Calculated properties

Within PBEsol on HSE06 bands, electron transport in Al$_{2}$MgO$_{4}$ spinel (Fd-3m) is found to have a carrier drift mobility (300 K) of 330 cm²/Vs, a weighted mobility μ$_{w}$ at 300 K of 80 cm²/Vs, a diffusion constant at 300 K of 8.5 cm²/s, a carrier momentum relaxation time τ$_{m}$ at T = 300 K of 74 fs, a percent of resistivity from LA and TA phonons (rounded to the nearest 5%) of 5 and a 300 K effective mass for conductivity calculations of 0.40 m0.

Electron transport in β-GaS (P6$_{3}$/mmc) was studied in PBEsol on HSE06 bands, where its a-axis drift mobility (300 K) equals 52 cm²/Vs and its μ$_{drift}$ (∥ c, 300 K) equals 22 cm²/Vs.

Within PBEsol on HSE06 bands+SOC, electron transport in PbS (Pnma) is found to have a carrier drift mobility (300 K) of 110 cm²/Vs, a weighted mobility μ$_{w}$ at 300 K of 45 cm²/Vs, a diffusion constant at 300 K of 2.8 cm²/s, a carrier momentum relaxation time τ$_{m}$ at T = 300 K of 21 fs, a 300 K effective mass for conductivity calculations of 0.33 m0 and an all-valley density-of-states mass m$_{DOS}$ at 300 K of 0.54 m0.

Within PBEsol on HSE06 bands, electron transport in PdCaF$_{4}$ (I4/mcm) (remark: The power factor isn't converged with the carriers' mesh of wavevectors; At their thermal speed the carriers would travel less than 0.5 nm between collisions, so transport in bands, which the calculation assumes, doesn't hold) is found to have an a-axis drift mobility (300 K) of 2.4 cm²/Vs and a μ$_{drift}$ (∥ c, 300 K) of 6.6 cm²/Vs.